orthorhombic cesium telluride Cs2Te3 (space group Cmc2_1) / r²SCAN / net moment: 0.00 μB per atom
monoclinic Nb2Te2S (space group P2_1/m) / r²SCAN / net moment: 0.00 μB per atom
corundum-type indium(III) oxide (space group R-3c) / HSE06 / net moment: 0.00 μB per atom
wurtz-stannite Cu2MgSiSe4 / HSE06+D3 / net moment: 0.00 μB per atom
Rh3CuAl2 (space group P4/mmm) / r²SCAN / net moment: 0.00 μB per atom
rhombohedral scandium nitride Sc2N (space group R-3m) / r²SCAN / net moment: 0.00 μB per atom
hexagonal iron tantalum sulfide FeTa3S6 (space group P6_322) / r²SCAN / net moment: 0.00 μB per atom
monoclinic lithium ruthenium oxide LiRuO2 (space group C2/m) / r²SCAN / net moment: 0.00 μB per atom